formula	case	theory	remark	result
a-GaZnO (Ga:Zn = 5:1)	O atom (bonded to 3 Ga at 1.85 to 1.90 Å) (the lower in coupling of 2 such), quenched, defect-free, sample ID 3	r²SCAN with semicore states	such values missed their lab check; a learned potential made the glass	oxygen-17 quadrupolar coupling C_Q 5.06 MHz
a-GaZnO (Ga:Zn = 1:5)	O atom (bonded to 2 Ga and 1 Zn; 2.86 Å from the defect) at an O vacancy (charge +2; the missing O was bonded to 1 Ga and 3 Zn; nearest metals Zn at 2.2 Å, Zn at 2.4 Å, Zn at 2.8 Å, Ga at 2.9 Å and Ga at 3.1 Å)	LAK on r²SCAN geometries	such values missed their lab check; a learned potential made the glass; includes a lasting rearrangement of the glass; the sign means little, as η is near 1	oxygen-17 quadrupolar coupling C_Q 4.58 MHz
a-InZnO (In:Zn = 5:1)	O atom (bonded to 2 In and 2 Zn; 3.31 Å from the defect) at an O vacancy (charge 0; the missing O was bonded to 2 In and 2 Zn; nearest metals In at 1.6 Å, Zn at 1.9 Å, In at 2.2 Å, Zn at 2.7 Å and In at 3.8 Å)	LAK on r²SCAN geometries	such values missed their lab check; a learned potential made the glass; it may ionize in a larger cell	oxygen-17 quadrupolar coupling C_Q 1.17 MHz
amorphous indium gallium zinc oxide with an atomic ratio of In:Ga:Zn = 2:3:1	O atom (bonded to 3 Ga and 1 Zn; to 1 In and 3 Ga without the defect; 3.01 Å from the defect) at interstitial H (charge -1; as a hydroxyl; nearest metals Ga at 2.3 Å, Ga at 2.4 Å, In at 2.7 Å, In at 2.8 Å and In at 3.0 Å)	r²SCAN	such values missed their lab check; a learned potential made the glass; metals trap two of the electrons, and in HSE06 such forms are almost never as stable as charge +1; includes a lasting rearrangement of the glass	oxygen-17 quadrupolar coupling C_Q 2.05 MHz; quadrupole asymmetry parameter η 0.88
a-GaZnO (Ga:Zn = 1:1)	O atom (bonded to 1 Ga and 3 Zn; 3.23 Å from the defect) at an O vacancy holding one H (charge +1; as H on metal; the missing O was bonded to 1 Ga and 2 Zn; nearest metals Zn at 1.7 Å, Zn at 2.0 Å, Ga at 2.9 Å, Ga at 3.0 Å and Ga at 3.4 Å)	r²SCAN	such values missed their lab check; a learned potential made the glass	oxygen-17 quadrupolar coupling C_Q 2.13 MHz; quadrupole asymmetry parameter η 0.39
a-InGaO (In:Ga = 1:5)	O atom (bonded to 2 Ga at 1.82 to 1.85 Å), quenched, defect-free, sample ID 5	r²SCAN with semicore states	such values missed their lab check; a learned potential made the glass	oxygen-17 quadrupolar coupling C_Q 5.67 MHz
amorphous Ga-Zn oxide (Ga:Zn = 2:1)	O atom (bonded to 2 Ga and 1 Zn; 2.82 Å from the defect) at an O vacancy holding one H (charge +1; as H on metal; the missing O was bonded to 3 Ga; nearest metals Ga at 1.8 Å, Ga at 1.9 Å, Ga at 2.9 Å, Ga at 3.5 Å and Zn at 3.5 Å)	LAK on r²SCAN geometries	such values missed their lab check; a learned potential made the glass	oxygen-17 quadrupolar coupling C_Q 5.37 MHz
a-InGaO (In:Ga = 2:1)	O atom (bonded to 2 In and 1 Ga; to 2 In and 2 Ga without the defect; 3.49 Å from the defect) at an O vacancy (charge +2; the missing O was bonded to 1 In and 2 Ga; nearest metals Ga at 2.1 Å, In at 2.2 Å, Ga at 2.6 Å, Ga at 2.8 Å and In at 3.6 Å)	HSE06 on r²SCAN geometries	such values missed their lab check; a learned potential made the glass; includes a lasting rearrangement of the glass	oxygen-17 quadrupolar coupling C_Q 5.61 MHz
amorphous indium gallium zinc oxide with an atomic ratio of In:Ga:Zn = 10:1:1	O atom (bonded to 3 In and 1 Zn at 2.02 to 2.30 Å), quenched, defect-free, sample ID 6	r²SCAN with semicore states	such values missed their lab check; a learned potential made the glass	oxygen-17 quadrupolar coupling C_Q 2.77 MHz
amorphous In-Ga oxide (In:Ga = 1:2)	O atom (bonded to 2 In and 1 Ga; 3.83 Å from the defect) at an O vacancy holding one H (charge -1; as H on metal; the missing O was bonded to 3 Ga; nearest metals Ga at 2.0 Å, Ga at 2.0 Å, Ga at 2.6 Å, In at 3.2 Å and Ga at 3.3 Å)	LAK on r²SCAN geometries	such values missed their lab check; a learned potential made the glass; metals trap two of the electrons, and in HSE06 such forms are almost never as stable as charge +1	oxygen-17 quadrupolar coupling C_Q 4.60 MHz
amorphous In-Ga oxide (In:Ga = 1:1)	O atom (bonded to 1 In and 2 Ga; 3.11 Å from the defect) at two interstitial H from a split H2 (charge 0; as one H on metal and a hydroxyl; the metals nearest to either H are In at 1.8 Å, Ga at 2.3 Å, In at 2.7 Å, In at 2.7 Å and In at 2.8 Å)	HSE06 on r²SCAN geometries	such values missed their lab check; a learned potential made the glass	oxygen-17 quadrupolar coupling C_Q 5.55 MHz
amorphous In-Ga-Zn oxide (In:Ga:Zn = 5:1:3)	O atom (bonded to 2 In and 2 Zn at 2.00 to 2.20 Å), defect-free, quenched sample 6	r²SCAN with semicore states	such values missed their lab check; a learned potential made the glass	oxygen-17 quadrupolar coupling C_Q 2.13 MHz
a-GaZnO (Ga:Zn = 1:2)	O atom (bonded to 1 Ga and 2 Zn; 3.50 Å from the defect) at an O vacancy (charge 0; the missing O was bonded to 1 Ga and 3 Zn; nearest metals Zn at 1.7 Å, Zn at 1.8 Å, Zn at 1.9 Å, Ga at 3.0 Å and Zn at 3.2 Å)	HSE06 on r²SCAN geometries	such values missed their lab check; a learned potential made the glass; includes a lasting rearrangement of the glass; the sign means little, as η is near 1	oxygen-17 quadrupolar coupling C_Q 3.81 MHz
amorphous In-Ga-Zn oxide (In:Ga:Zn = 3:2:1)	O atom (bonded to 2 In and 1 Ga; 3.74 Å from the defect) at an O vacancy holding one H (charge -1; as H on metal; the missing O was bonded to 3 In; nearest metals In at 1.9 Å, In at 2.0 Å, In at 2.4 Å, In at 3.0 Å and Ga at 3.5 Å)	HSE06 on r²SCAN geometries	such values missed their lab check; a learned potential made the glass; metals trap two of the electrons, and in HSE06 such forms are almost never as stable as charge +1; the sign means little, as η is near 1	oxygen-17 quadrupolar coupling C_Q 5.62 MHz
amorphous In-Zn oxide (In:Zn = 2:1)	O atom (bonded to 2 In and 2 Zn at 2.01 to 2.38 Å), defect-free, quenched sample 7	r²SCAN with semicore states	such values missed their lab check; a learned potential made the glass	oxygen-17 quadrupolar coupling C_Q 3.16 MHz
amorphous indium gallium zinc oxide with an atomic ratio of In:Ga:Zn = 1:2:1	O atom (bonded to 1 In and 2 Ga at 1.84 to 2.18 Å), quenched, defect-free, sample ID 5	LAK on r²SCAN geometries	such values missed their lab check; a learned potential made the glass	oxygen-17 quadrupolar coupling C_Q 5.25 MHz
a-InZnO (In:Zn = 1:2)	O atom (bonded to 3 In and 1 Zn; 3.23 Å from the defect) at interstitial H (charge +1; as a hydroxyl; nearest metals Zn at 2.2 Å, Zn at 2.5 Å, In at 2.6 Å, In at 2.6 Å and In at 2.8 Å)	r²SCAN	such values missed their lab check; a learned potential made the glass	oxygen-17 quadrupolar coupling C_Q -2.06 MHz; quadrupole asymmetry parameter η 0.60
amorphous In-Ga-Zn oxide (In:Ga:Zn = 1:4:1)	O atom (bonded to 1 In, 1 Ga and 2 Zn; 2.99 Å from the defect) at interstitial H (charge -1; as H on metal; nearest metals Ga at 1.6 Å, Zn at 2.7 Å, Ga at 3.1 Å, Ga at 3.2 Å and Zn at 3.3 Å)	LAK on r²SCAN geometries	such values missed their lab check; a learned potential made the glass; usually not the lowest form at this charge; the sign means little, as η is near 1	oxygen-17 quadrupolar coupling C_Q -1.62 MHz
amorphous indium gallium zinc oxide with an atomic ratio of In:Ga:Zn = 1:3:2	O atom (bonded to 1 In and 2 Ga; 3.69 Å from the defect) at interstitial H (charge +1; as a hydroxyl; nearest metals Ga at 2.4 Å, Zn at 2.6 Å, In at 3.0 Å, Ga at 3.1 Å and Zn at 3.3 Å)	LAK on r²SCAN geometries	such values missed their lab check; a learned potential made the glass; the sign means little, as η is near 1	oxygen-17 quadrupolar coupling C_Q 4.34 MHz
amorphous In-Ga-Zn oxide (In:Ga:Zn = 1:3:6)	O atom (bonded to 1 In and 2 Ga; 3.68 Å from the defect) at interstitial H (charge +1; as a hydroxyl; nearest metals Zn at 2.5 Å, Ga at 2.7 Å, In at 2.8 Å, Zn at 3.0 Å and Zn at 3.1 Å)	HSE06 on r²SCAN geometries	such values missed their lab check; a learned potential made the glass	oxygen-17 quadrupolar coupling C_Q 6.13 MHz
amorphous indium gallium zinc oxide with an atomic ratio of In:Ga:Zn = 2:1:3	O atom (bonded to 2 In and 2 Zn at 1.94 to 2.24 Å), quenched, defect-free, sample ID 4	LAK on r²SCAN geometries	such values missed their lab check; a learned potential made the glass	oxygen-17 quadrupolar coupling C_Q 2.19 MHz
amorphous In-Ga-Zn oxide (In:Ga:Zn = 1:1:2)	O atom (bonded to 2 In and 1 Zn at 1.97 to 2.16 Å), defect-free, quenched sample 8	LAK on r²SCAN geometries	such values missed their lab check; a learned potential made the glass	oxygen-17 quadrupolar coupling C_Q 3.50 MHz
amorphous In-Zn oxide (In:Zn = 1:1)	O atom (neighbours Zn at 1.94 Å (which has 4 O), Zn at 2.08 Å (4 O), Zn at 2.09 Å (4 O), In at 2.18 Å (5 O); 2.6 Å from the defect) at interstitial H (charge -1; as H on metal; nearest metals Zn at 1.7 Å, Zn at 1.8 Å, Zn at 2.8 Å, Zn at 3.1 Å and In at 3.5 Å)	r²SCAN	such values missed their lab check; a learned potential made the glass; usually not the lowest form at this charge	oxygen-17 quadrupolar coupling C_Q 3.06 MHz; quadrupole asymmetry parameter η 0.81
amorphous InGaZnO4	O atom (bonded to 2 In and 1 Ga; 3.30 Å from the defect) at an O vacancy with one H 4.1 Å away (charge -1; as H on metal; the missing O was bonded to 2 Ga and 1 Zn; the metals nearest to the vacant site are In at 2.0 Å, In at 2.1 Å, In at 2.4 Å, Ga at 2.8 Å and Ga at 3.5 Å)	r²SCAN	such values missed their lab check; a learned potential made the glass; it may ionize in a larger cell; metals trap two of the electrons, and in HSE06 such forms are almost never as stable as charge +1	oxygen-17 quadrupolar coupling C_Q 5.30 MHz; quadrupole asymmetry parameter η 0.37